Computed values

layered LiVO2
functional: HSEsol
Debye temperature (ΘD): 721 K

Rh
functional: HSE06+D3
Debye temperature (ΘD): 544 K
measured: Debye temperature = 478 K (calorimetric, low-temperature limit)